DFT results

When an O vacancy in baddeleyite-type HfO2 (O site in a shell of 3 Hf, mean radius 2.08 Å, charge states +1 and 0 with net moments of 1 μB and 0 μB respectively, the 0 state being metastable) is calculated with HSE06 (remark: such values missed their lab check), the relaxation energy in charge state +1, from the equilibrium geometry of charge state 0 is 1.08 eV, the Huang–Rhys factor S for relaxation in charge state +1 from the geometry of charge state 0 is 36, the effective phonon energy ħΩ in charge state +1, along the +1/0 configuration coordinate is 24 meV, the relaxation energy in charge state 0, from the equilibrium geometry of charge state +1 is 1.00 eV, the Huang–Rhys factor S for relaxation in charge state 0 from the geometry of charge state +1 is 35 and the effective phonon energy ħΩ in charge state 0, along the +1/0 configuration coordinate is 23 meV. When C on Si's site next to interstitial H in β-Si3N4 [P63/m] (net spin 0 μB at charge -1 and 1 μB at charge -2) is calculated with DD-r2SCAN (remark: it has rearranged away from the named sites; one charge is never the lowest (negative U); from an extrapolated curve; such values missed their lab check), the relaxation energy in charge state -2, from the equilibrium geometry of charge state -1 is 2.63 eV.